Simulation summary

* B2 CdGd(2 1 1) surface: r2SCAN meta-GGA surface energy 1.06 J/m²